First-principles data

compound  space group  case  method  theoretical occupied-unoccupied gap [eV]
trigonal GaInPAs  #156  point defect V_In^×, 36-atom supercell  DFT-LDA  0.000